Computed values

DFT (r2SCAN) predicts that F on O's site in a stack of monoclinic HfO2(010) between TiN(001) electrodes with 7.5 more O per nm² (4.5 Å from the electrode's outer plane at interface 1, in the monoclinic HfO2, at a site bonded to 3 Hf, 9.4×10¹³ per cm²) (remark: one site in one model) has a number of electrons donated to the metal gate by the defect, Bader partitioning of 0.37, a net Bader charge of the F atom of -0.81 e and a minimum bond length at the F atom (F–Hf bond) of 2.200 angstrom.